[r2SCAN meta-GGA] Al2 Cu1 Pt2 Ru1 [P-4m2]: DOS within ~0.2 eV of E_F = 0.605 states/eV per atom, directionally averaged bare plasma frequency = 2.938 eV, ħω_p,ab = 3.297 eV, Drude plasma energy ħω_p along the c axis = 2.040 eV, product of resistivity and electron mean free path, averaged over directions = 20.21 10⁻¹⁶ Ω m², basal-plane resistivity scaling figure of merit (ρ_0λ) = 16.44 10⁻¹⁶ Ω m²